Calculated properties

| Compound | Symmetry | Method | Result |
|---|---|---|---|
| RbCo$_2$Se$_3$ | Cmcm | r²SCAN | mean Rb on-site force constant 19 N/m; mean Co on-site force constant 153 N/m; mean Se on-site force constant 113 N/m |
| Sc6Co16Si7 | Fm-3m | r²SCAN | mean Sc on-site force constant 128 N/m; mean Co on-site force constant 180 N/m; mean Si on-site force constant 174 N/m |
| Ba$_6$ZnRu$_2$O$_{12}$ | C2/m | r²SCAN | mean Ba on-site force constant 108 N/m; mean Zn on-site force constant 131 N/m; mean Ru on-site force constant 525 N/m; mean O on-site force constant 144 N/m |
| Y-124 (Y124) | - | r²SCAN | mean Ba on-site force constant 102 N/m; mean Y on-site force constant 163 N/m; mean Cu on-site force constant 254 N/m; mean O on-site force constant 145 N/m |
| BaSc$_2$S$_4$ | Pnma | r²SCAN | mean Ba on-site force constant 87 N/m; mean Sc on-site force constant 123 N/m; mean S on-site force constant 105 N/m |
| KReF$_8$ | P4/nmm | r²SCAN | mean K on-site force constant 21 N/m; mean Re on-site force constant 991 N/m; mean F on-site force constant 192 N/m |
| KCO2N3 | P21/c | r²SCAN | mean K on-site force constant 29 N/m; mean C on-site force constant 909 N/m; mean O on-site force constant 385 N/m; mean N on-site force constant 678 N/m |
| CaCuGe$_2$O$_6$ | P2$_1$/c | r²SCAN | mean Ca on-site force constant 104 N/m; mean Cu on-site force constant 209 N/m; mean Ge on-site force constant 535 N/m; mean O on-site force constant 252 N/m |
| monoclinic MnSb2S4 | C2/m | r²SCAN+rVV10 | mean Mn on-site force constant 72 N/m; mean Sb on-site force constant 119 N/m; mean S on-site force constant 96 N/m |
| rhombohedral silver tantalate | R3c | r²SCAN | mean Ag on-site force constant 54 N/m; mean Ta on-site force constant 389 N/m; mean O on-site force constant 192 N/m |
| BaNb2O6 | Pbam | r²SCAN | mean Ba on-site force constant 91 N/m; mean Nb on-site force constant 483 N/m; mean O on-site force constant 204 N/m |
| Y$_2$CSe | R$\bar{3}$m | r²SCAN | mean Y on-site force constant 147 N/m; mean C on-site force constant 106 N/m; mean Se on-site force constant 114 N/m |
| Eu$_2$(CN$_2$)Cl$_2$ | C2/m | r²SCAN | mean Eu on-site force constant 93 N/m; mean C on-site force constant 848 N/m; mean N on-site force constant 469 N/m; mean Cl on-site force constant 52 N/m |
| Ag$_2$GaBS$_4$ | I$\bar{4}$ | r²SCAN | mean Ag on-site force constant 48 N/m; mean Ga on-site force constant 175 N/m; mean B on-site force constant 207 N/m; mean S on-site force constant 174 N/m |
| ordered Hg$_{0.5}$Cd$_{0.5}$Se | R3m | r²SCAN+rVV10 | mean Hg on-site force constant 67 N/m; mean Cd on-site force constant 87 N/m; mean Se on-site force constant 113 N/m |
| barium zinc pyrovanadate | P2$_1$/c | r²SCAN | mean Ba on-site force constant 80 N/m; mean Zn on-site force constant 146 N/m; mean V on-site force constant 796 N/m; mean O on-site force constant 245 N/m |